First-principles data

## Fe(C₄H₆)(CO)⁻ + CO⁺ ion-pair channel of gas-phase Fe(C₄H₆)(CO)₂ under electron impact, ligand: butadiene
B2GP-PLYP-D3(BJ)//ωB97X-D3(BJ) results
remark: not checked against measurements; a ground state's spin is unsure; spin-contaminated
thermochemical threshold at 0 K: 15.02 eV

## the gas-phase dissociative ionization e⁻ + RhH(CO)2 → Rh(CO)2 + H⁺ + 2 e⁻
PBE0-D3(BJ)//ωB97X-D3(BJ) results
remark: not checked against measurements
thermochemical threshold at 0 K: 16.42 eV